Simulation summary

H diffusion along the coincidence interface of Ru(0001) with Ta-terminated WC-type TaN(0001), matched at 16:13 surface cells, rotated by 13.9°, TaN strained by 2.2% and 2.2% by RPBE (remark: the same calculation in r2SCAN missed its lab check; an idealized interface) -> barrier to interstitial diffusion of H along [2-1-10] 0.79 eV, barrier to interstitial diffusion of H along [01-10] 0.79 eV
bare monoclinic HfO2(-111), one impact of a neutral 25 eV Xe atom, incident along the normal, aimed at a point 0.1 Å from the highest Hf atom, on a line that passes 1.69 Å from O at the top and 0.10 Å from Hf 0.9 Å below the top, slab at 0 K, depths below the host's highest atom, negative above it by r2SCAN molecular dynamics (remark: the total energy wasn't well conserved; one trajectory, not a mean) -> E<sub>k</sub>(slab) after 1.3 fs 0.00 eV, E<sub>k</sub>(slab) after 11.6 fs 0.00 eV, E<sub>k</sub>(slab) after 22.3 fs 0.00 eV, E<sub>k</sub>(slab) after 33 fs 0.04 eV, E<sub>k</sub>(slab) after 43.8 fs 0.29 eV, E<sub>k</sub>(slab) after 55.7 fs 5.52 eV
V2N [P-31m], interstitial C, another low site, C takes a site of N and pushes that atom out, C next to 6 V, host N displaced off the lattice sites, 0.02 Å from the nearest ideal N site by RPBE on rescaled r2SCAN geometries (remark: not checked against measurements; the lowest interstitial has a host atom off its site, which may take a high barrier to reach) -> ZPE-uncorrected site energy measured from the r2SCAN-preferred carbon site (coordination of 6 V and 1 N, host nitrogen displaced off the lattice sites) 0.17 eV
hydroxylated wurtzite ZnO(0001), with 5.6 bridging OH per nm², reaction O-H* + O-ZnMe* → (O)2Zn* + CH4 (later ligand exchange; following O-H* + ZnMe2 → O-ZnMe* + CH4; the grafted Zn is bonded to one O and one OH of the surface), 1.08 nm² cell by HSE06-D3(BJ)//r2SCAN+rVV10 (remark: not checked against measurements; may be largely strain; the polar slab has an unscreened field) -> reaction energy ΔE with the products at infinite separation 1.14 eV, reaction energy to the bound products, pre-desorption 0.98 eV, gaseous product desorption energy 0.16 eV
[Ir(C<sub>2</sub>H<sub>3</sub>O<sub>2</sub>)(H<sub>2</sub>O)<sub>5</sub>]²⁺ in aqueous solution, octahedral, singlet, ligand bound by 1 carboxyl O; ligand, in any protonation state: acetate by B3LYP-D4/C-PCM with 12 explicit outer waters -> average distance from iridium to the coordinated carboxyl oxygen 2.050 Å, average Ir–OH₂ bond length 2.069 Å, number of solute–outer water hydrogen bonds with the solute as donor 9, no. of H-bonds accepted from outer H₂O 3
initially bare Nb(110), after adsorbing 13.0 F per nm², 0.92 nm² cell by r2SCAN+rVV10 (remark: from a provisional projection) -> mean ICOHP per F–Nb bond, added F with 3 Nb neighbours -2.17 eV, ICOBI_avg (F–Nb) for added F with 3 F–Nb bonds 0.23
a Ge dangling bond (backed by three Ge) with N in place of the Ge near the interface of GeO2 on Ge(001), 1.5 Å into the Ge from interface 2 by DFT-r2SCAN (remark: one site in one model; shallow levels aren't counted) -> most stable charge state over the full Ge bandgap 0.00 e
zinc-blende cadmium telluride, nitrogen-on-tellurium substitution by r2SCAN+rVV10 with HSE06 band edges (remark: this method missed its lab check) -> most positive thermodynamically stable charge state 0.00 e, lowest stable charge state q -1 e